[BEEF-vdW, on RPBE's structures] Zr2AgH3 (zirconium silver hydride) in P4/nmm, tetragonal, (001) surface plane: E_ads(H) from BEEF-vdW = -0.10 eV, E_ads(N) from BEEF-vdW = -0.58 eV, ΔE_H* − ΔE_N* from BEEF-vdW = 0.48 eV
[DFT (PBEsol)] Nb4VS4 (niobium vanadium sulfide) in C2/m, monoclinic: shear modulus of elasticity = 74 GPa, E-modulus = 191 GPa
[HSE06 hybrid DFT] La3MnAlS7 (lanthanum manganese aluminum sulfide) in P63, hexagonal: theoretical energy gap = 3.0 eV
[r2SCAN+rVV10] NbIr2 intermetallic in P4/mcc, tetragonal, (201) surface plane (remark: perhaps lowered by a distortion): surface energy = 2.4 J m⁻²